First-principles data

| Compound | Space group | System | Functional | Remark | Result |
|---|---|---|---|---|---|
| MnMoV2 | Fm-3m | - | r2SCAN+SOC | - | density of states within about 0.4 eV of the Fermi level 0.618 states/eV per atom |
| CrCoP2 | Pmc2_1 | neutral missing cobalt atom (VCo), 32 atoms/cell | r²SCAN | - | density of states within about 0.4 eV of the Fermi level 0.423 states/eV per atom; spin polarisation near the Fermi level -8.16 %; net spin moment of the cell 9.917 μB; largest spin moment on one atom 1.706 μB |
| AuNb2Ti5 | I4/mmm | tungsten-for-titanium substitution (WTi) (next to 8 Ti), site fraction 1/20 | GGA-PBEsol | - | density of states within about 0.4 eV of the Fermi level 1.403 states/eV per atom |
| Mg3SiGe | Pmc2_1 | - | LAK | - | density of states within about 0.4 eV of the Fermi level 0.258 states/eV per atom |
| In2Pt3 | P6_3/mmc | bismuth-for-indium substitution (BiIn) (site 3 of 3), site fraction 1/16 | BLYP | - | density of states within about 0.4 eV of the Fermi level 0.253 states/eV per atom |
| MoNbS2Se2 | Imm2 | neutral missing niobium atom (VNb) (next to 4 S and 2 Se), 24 atoms/cell | GGA-PBEsol | - | density of states within about 0.4 eV of the Fermi level 0.287 states/eV per atom |
| RuTaBa2O6 | P4/mmm | phosphorus-for-oxygen substitution (PO) (next to 2 Ta), site fraction 1/24 | HISS | - | density of states within about 0.4 eV of the Fermi level 0.097 states/eV per atom; spin polarisation near the Fermi level -77.73 %; net spin moment of the cell 5 μB; largest spin moment on one atom 0.864 μB |
| rock-salt InAs | Fm-3m | silicon-for-arsenic substitution (SiAs), site fraction 1/16 | HISS | - | density of states within about 0.4 eV of the Fermi level 0.442 states/eV per atom |
| Fe6MnGe | P-6m2 | neutral oxygen interstitial defect (O_i), 24 atoms/cell | GGA-PBEsol | doubtful | density of states within about 0.4 eV of the Fermi level 1.080 states/eV per atom; spin polarisation near the Fermi level -8.79 %; net spin moment of the cell 17.83 μB; largest spin moment on one atom 2.018 μB |
| Ag2Pd9Nb | P4/mmm | neutral palladium antisite on the silver site (PdAg), 24 atoms/cell | r2SCAN+D3(BJ) | - | density of states within about 0.4 eV of the Fermi level 0.803 states/eV per atom |
| InTiHfN | P-3m1 | neutral hafnium antisite on the titanium site (HfTi), 32 atoms/cell | N12 | - | density of states within about 0.4 eV of the Fermi level 0.448 states/eV per atom |
| Nb7TaAsP7 | P2 | neutral missing niobium atom (VNb) (site 5 of 5), 32 atoms/cell | r²SCAN | - | density of states within about 0.4 eV of the Fermi level 0.387 states/eV per atom |
| Cr2Ti | Fd-3m | iridium-for-chromium substitution (IrCr), site fraction 1/16 | r2SCAN+rVV10 | - | density of states within about 0.4 eV of the Fermi level 0.633 states/eV per atom |
| NiCoMo2 | I4/mmm | neutral boron interstitial defect (B_i), 32 atoms/cell | r2SCAN+rVV10 | - | density of states within about 0.4 eV of the Fermi level 0.680 states/eV per atom; spin polarisation near the Fermi level 23.60 %; net spin moment of the cell 9.831 μB; largest spin moment on one atom 1.397 μB |
| Cu3IrMg2 | R-3m | neutral missing copper atom (VCu), 24 atoms/cell | GGA-PBEsol | - | density of states within about 0.4 eV of the Fermi level 0.451 states/eV per atom |
| GaPdRuHf | I-4m2 | neutral gallium antisite on the palladium site (GaPd), 32 atoms/cell | N12 | - | density of states within about 0.4 eV of the Fermi level 0.442 states/eV per atom |
| Al4PtCo2Ru | Cmmm | neutral aluminum antisite on the ruthenium site (AlRu), 32 atoms/cell | HSE | - | density of states within about 0.4 eV of the Fermi level 0.238 states/eV per atom; spin polarisation near the Fermi level 6.99 %; net spin moment of the cell 5.288 μB; largest spin moment on one atom 1.151 μB |
| TiTaWMo | F-43m | neutral Mo vacancy, 32-atom cell | HSE | - | density of states within about 0.4 eV of the Fermi level 0.985 states/eV per atom |
| CrTiN2 | P-3m1 | manganese-for-chromium substitution (MnCr) (site 1 of 2), site fraction 1/12 | HSE | not the ground state | density of states within about 0.4 eV of the Fermi level 0.175 states/eV per atom; spin polarisation near the Fermi level -22.02 %; net spin moment of the cell 34.63 μB; largest spin moment on one atom 4.167 μB |
| GaZr4C2P | P-6m2 | tin-for-gallium substitution (SnGa), site fraction 1/4 | BEEF-vdW | - | density of states within about 0.4 eV of the Fermi level 0.390 states/eV per atom |
| CaCuAl | I4/mmm | - | LDA | - | density of states within about 0.4 eV of the Fermi level 0.401 states/eV per atom |
| Ag3Ti3S8 | R-3m | tin-for-titanium substitution (SnTi), site fraction 1/6 | HSE | - | density of states within about 0.4 eV of the Fermi level 0.182 states/eV per atom |
| Ag3Au2 | I4/mmm | lithium-for-silver substitution (LiAg) (next to 8 Ag and 4 Au), site fraction 1/15 | GGA-PBEsol | - | density of states within about 0.4 eV of the Fermi level 0.242 states/eV per atom |
| Ni4Mg3P4 | C2/m | neutral missing magnesium atom (VMg) (6-fold site), 33 atoms/cell | LDA | - | density of states within about 0.4 eV of the Fermi level 0.442 states/eV per atom |
| Ni5CoFe2 | Pbam | - | GGA-PBEsol | - | density of states within about 0.4 eV of the Fermi level 0.807 states/eV per atom; spin polarisation near the Fermi level -51.43 %; largest spin moment on one atom 2.797 μB |
| Ni2In3 | P-3m1 | Ca substituting for In (6-fold site), 1 in 18 | OFR2 | - | density of states within about 0.4 eV of the Fermi level 0.350 states/eV per atom |
| In2Ti5Sb | I4/mmm | neutral antimony interstitial (Sb_i), 32 atoms/cell | r²SCAN | - | density of states within about 0.4 eV of the Fermi level 0.792 states/eV per atom |
| Hf2CN | R3m | neutral missing nitrogen atom (VN), 28 atoms/cell | HSE | - | density of states within about 0.4 eV of the Fermi level 0.307 states/eV per atom |
| AuAgTe | C2/m | calcium-for-silver substitution (CaAg), site fraction 1/8 | HSE | - | density of states within about 0.4 eV of the Fermi level 0.079 states/eV per atom |
| B11 TiAu | P4/nmm | Pd substituting for Au, 1 in 16 | r2SCAN+SOC | - | density of states within about 0.4 eV of the Fermi level 0.557 states/eV per atom |
| Pb4Pd | Ccce | - | LAK | - | density of states within about 0.4 eV of the Fermi level 0.439 states/eV per atom |
| Ti4Ge2SnPb | P2/m | - | BEEF-vdW | - | density of states within about 0.4 eV of the Fermi level 0.700 states/eV per atom |